{"compound": "amorphous SiO2 surface with an OH density of 4.1 nm⁻²", "system": "reaction O-H* + Hf(NEtMe)4 → O-Hf(NEtMe)3* + HNEtMe (Hf(NEtMe)4 = tetrakis(ethylmethylamido)hafnium) at a full inhibitor layer of acetic acid (bound by AcOH + OH* → C2H3O2* + H2O; 3.4 per nm²), less one molecule per cell,, in-plane cell area 1.45 nm²", "method": "HSE06-D3(BJ)//r2SCAN+rVV10", "remark": "not checked against measurements; from a constrained structure, not a true saddle; one patch of a glass that a learned potential made; the slab has a lower form", "transition-state energy (relative to the separated reactants) [eV]": -0.74, "activation barrier (from the adsorbed state) [eV]": 0.15}
{"compound": "aqueous Si(CH2SiH3)2(OH)-CH2SiH3 + H3O⁺ acid hydrolysis reaction (Si–C cleavage, cluster model of SiC or SiCO)", "system": "explicit solvation by 3 extra waters, 1 molar etchant, dissociative channel", "method": "B3LYP-D4/C-PCM", "remark": "this method missed its lab check; probably too high, as the hydronium must stay beside the bond", "Gibbs energy rise at 25 °C (between the two points that set ωB97M-V's barrier) [kJ/mol]": 157.5}
{"compound": "a-InGaZnO (In:Ga:Zn = 3:1:2)", "system": "Ga atom (bonded to 4 O; 3.87 Å from the defect) at interstitial H (charge +1; as a hydroxyl; nearest metals Zn at 2.3 Å, Zn at 2.3 Å, In at 2.6 Å, In at 2.9 Å and In at 3.0 Å)", "method": "HSE06 on r2SCAN geometries", "remark": "such values missed their lab check; a learned potential made the glass", "quadrupole coupling C_Q of ⁷¹Ga [MHz]": -16.5}
{"compound": "diamond (carbon)", "system": "S_C, charge state +2", "method": "r²SCAN", "distance from S to C (the 4 nearest C) [Å]": 1.69, "stretching force constant between S and C (the 4 nearest C) [eV/Å²]": 17.6}
{"compound": "the gas-phase reaction TiCl3(NCO) → TiCl3 + NCO", "method": "ωB97M(2)//PBE0-D3(BJ)", "remark": "not checked against measurements", "bond dissociation enthalpy at 298 K [kJ/mol]": 394.2}
{"compound": "amorphous HfO2 surface with an OH density of 6.7 nm⁻²", "system": "reaction [C2H5S]* + HfCp(NMe2)3 → NMe2* + [C2H5S]Hf(C5H5)(NMe2)2 (HfCp(NMe2)3 = (cyclopentadienyl)tris(dimethylamido)hafnium) at a full inhibitor layer of ethanethiol (bound by EtSH + OH* → C2H5S* + H2O; 3.3 per nm²), less one molecule per cell,, in-plane cell area 1.19 nm²", "method": "rev-vdW-DF2//r2SCAN+rVV10", "remark": "not checked against measurements; one patch of a glass that a learned potential made", "reaction energy (from the separated reactants to the adsorbed products) [eV]": -0.76}
{"compound": "Si(100) 2×1 with both atoms of every dimer bearing one Cl, and F in place of 5.1 Cl per nm²", "system": "1.18 nm² slab cell", "method": "r2SCAN+rVV10", "remark": "from a provisional projection", "mean ICOHP of the intact back bonds to Si before the modification (surface Si bonded to 1 F of the added atoms) [eV]": -5.29, "mean ICOHP of the intact back bonds to Si after the modification (surface Si bonded to 1 F of the added atoms) [eV]": -5.47}
{"compound": "reaction TiCpCl3(g) + Si2Cl6(g) + 7 H2(g) → TiSi2(s) + 5/2 C2H4(g) + 9 HCl(g)", "method": "rev-vdW-DF2", "remark": "this method missed its lab check, putting depositions too far uphill", "electronic reaction energy [eV]": 7.41, "reaction free energy with each gas at 1 bar (200 °C) [eV]": 5.51, "reaction free energy with each gas at 1 bar (300 °C) [eV]": 5.05, "reaction free energy with each gas at 1 bar (400 °C) [eV]": 4.62}
{"compound": "aqueous cleavage of the Ga-O bond of [Ga(H2O)5-OH2]³⁺ by water", "system": "+3 explicit H2O, pure H2O, H2O exchange", "method": "ωB97M-V/C-PCM//B3LYP-D4", "remark": "this method missed its lab check; the change with temperature is unreliable; continuum solvation is poor at so high a charge; ωB97M-V's barriers on metals are below measured ones", "log10 of the Eyring rate per bond in s⁻¹ (80 °C, in pure water)": 2.8, "log10 of the Eyring rate per bond in s⁻¹ (160 °C, in pure water)": 4.6}
{"compound": "gas-phase reaction MoOCl4 + Si(OH)(OSiH3)3 → MoO(OSi(OSiH3)3)Cl3 + HCl", "system": "second reactant: a molecular model of a lone silanol; surface modeled: silica", "method": "ωB97X-D3(BJ)", "remark": "the new group bends back onto the metal, which a surface may not allow", "Mo-O distance (new bond in the first product) [Å]": 1.85, "Mo-O Mayer bond order (new bond in the first product)": 1.04, "Hirshfeld charge on the Mo in the first product [e]": 0.88}
{"compound": "an antiparallel bilayer of HfS2 sliding from AbC AcB to AbC BaC stacking", "system": "at -4% biaxial strain, sites lettered from the bottom, anions in capitals", "method": "HSE06-D3(BJ) on r2SCAN+rVV10 geometries", "remark": "not checked against measurements", "change in the electrostatic potential step (vacuum above minus below) [mV]": -106.1, "switchable 2D polarization (half the magnitude of the change in the vertical dipole per area) [pC/m]": 0.470}
{"compound": "zinc-blende InP", "space_group": "F-43m", "system": "Ru on In's site", "method": "HSE06", "highest stable charge [e]": 1}
{"compound": "InGaZnO4 in a low-density amorphous state at 5.24 g/cm³", "system": "H atom (of a hydroxyl; nearest O at 0.984 and 1.81 Å; its O has Ga at 1.85 Å (which has 4 O), Zn at 2.04 Å (3 O)) at interstitial H (charge -1; as a hydroxyl; nearest metals Ga at 2.3 Å, Zn at 2.6 Å, Ga at 2.7 Å, Ga at 3.0 Å and In at 3.6 Å)", "method": "HSE06 on r2SCAN geometries", "remark": "such values missed their lab check, which had only other elements; a learned potential made the glass; metals trap two of the electrons, and in HSE06 such forms are almost never as stable as charge +1", "quadrupole coupling C_Q of ²H [MHz]": 0.235, "field-gradient asymmetry η": 0.12}
{"compound": "Si3Ge (P-4m2) with C on 2.08% of the Ge sites (2.5×10²⁰ cm⁻³)", "system": "ordered alloy, periodic array of neutral dopants, at the undoped r2SCAN lattice, no spin-orbit coupling", "method": "LAK on r2SCAN geometries", "remark": "not checked against measurements", "band velocity relative to the undoped band's (corrected for the array's band folding, conduction band, at the level that one electron per dopant would reach)": 0.98, "spectral weight kept by the unfolded band (conduction band, at the level that one electron per dopant would reach) [%]": 97, "share of the band on C (conduction band, at the level that one electron per dopant would reach) [%]": 0.9, "share of the band on the replaced atom before doping (conduction band, at the level that one electron per dopant would reach) [%]": 0.9}
{"compound": "bare Al(110) following bromine adsorption, 8.9 × 10¹⁴ cm⁻² Br added", "system": "removal of one surface atom as AlBr(g), 0.90 nm² slab cell", "method": "RPBE//r2SCAN+rVV10", "remark": "not checked against measurements; a rebuilt layer, which a real surface needn't reach; an upper bound", "removal energy (at the easiest site found, with any ligands taken from the surface) [eV]": 1.38}
{"compound": "α-tantalum", "system": "migration of the Ru_Ta–Vac_Ta pair, path: the lowest for long-range travel", "method": "RPBE", "migration barrier [eV]": 1.76}
{"compound": "gas-phase reaction Mo(C4H6)(CO)4 → Mo(CO)4 + butadiene", "system": "C4H6: butadiene", "method": "a collision-limit estimate on PBE0-D3(BJ)", "remark": "not checked against measurements", "log10 of an upper bound on the high-pressure rate constant in s⁻¹ (200 °C)": -2.9, "log10 of an upper bound on the high-pressure rate constant in s⁻¹ (300 °C)": 1.0, "log10 of an upper bound on the high-pressure rate constant in s⁻¹ (400 °C)": 3.8}
{"compound": "post-reaction complex of the ligand exchange MoO2Cl2 + SiH(CH3)3 → MoH(O)2Cl + SiCl(CH3)3 in the gas phase", "system": "calculated as a singlet", "method": "PBE0-D3(BJ)//ωB97X-D3(BJ)", "remark": "not checked against measurements", "enthalpy at 298 K relative to the separated reactants [kJ/mol]": -9.5}
{"compound": "single gas-phase pair of neutral La and Au atoms", "system": "lowest-energy state found, with respect to the isolated atoms", "method": "scalar-relativistic r2SCAN", "remark": "not checked against measurements; r2SCAN's free La atom has a configuration that isn't the lowest in CCSD(T)", "interaction energy (1.2 Å apart) [eV]": 133.6, "interaction energy (1.3 Å apart) [eV]": 84.46, "interaction energy (1.4 Å apart) [eV]": 53.45, "interaction energy (1.5 Å apart) [eV]": 33.57, "interaction energy (1.6 Å apart) [eV]": 20.69, "interaction energy (1.8 Å apart) [eV]": 6.879}
{"compound": "an isolated pair of neutral Tc and Sn atoms", "system": "lowest electronic state found", "method": "scalar-relativistic r2SCAN", "highest occupied orbital energy (0.35 Å apart) [eV]": -5.12, "highest occupied orbital energy (0.4 Å apart) [eV]": -4.07, "highest occupied orbital energy (0.45 Å apart) [eV]": -4.17, "highest occupied orbital energy (0.5 Å apart) [eV]": -5.32, "highest occupied orbital energy (0.6 Å apart) [eV]": -4.31, "highest occupied orbital energy (0.7 Å apart) [eV]": -4.48}
{"compound": "BaPd", "space_group": "Cmcm, No. 63", "system": "crystal structure from r2SCAN, cell edges a, c, b in order of increasing length", "method": "HSE06", "remark": "this method found a gap on its coarse mesh, which may be false", "mean Fermi velocity [×10⁵ m/s]": 5.69}
{"compound": "the reaction Ru(cod)(CO)3(g) + 4 N2H4(g) → Ru(s) + 8 HCN(g) + 3 CO(g) + 10 H2(g)", "system": "cod: 1,5-cyclooctadiene", "method": "CCSD(T) with measured sublimation enthalpies", "reaction enthalpy at 298 K [eV]": 7.33}
{"compound": "monoclinic zirconia", "space_group": "P2_1/c, No. 14", "system": "Vac_O, O site type: 3 × Zr at mean 2.09 Å, spin polarization 0 μB at q = +2 and 1 μB at q = +1", "method": "DD-r2SCAN", "remark": "such values missed their lab check", "relaxation energy (charge +2, from the geometry of charge +1) [eV]": 1.18, "Huang Rhys factor (charge +2, from the geometry of charge +1)": 30, "effective phonon energy (charge +2, along the +2/+1 configuration coordinate) [meV]": 33, "relaxation energy (charge +1, from the geometry of charge +2) [eV]": 1.15, "Huang Rhys factor (charge +1, from the geometry of charge +2)": 29, "effective phonon energy (charge +1, along the +2/+1 configuration coordinate) [meV]": 34}
{"compound": "single gas-phase pair of neutral Ne and Lu atoms", "system": "lowest electronic state found, unrestricted calculation", "method": "scalar-relativistic r2SCAN", "expectation value of S² (0.6 Å apart)": 0.76, "expectation value of S² (0.7 Å apart)": 1.76, "expectation value of S² (0.8 Å apart)": 1.76, "expectation value of S² (0.9 Å apart)": 0.80, "expectation value of S² (1 Å apart)": 0.77, "expectation value of S² (1.1 Å apart)": 0.77}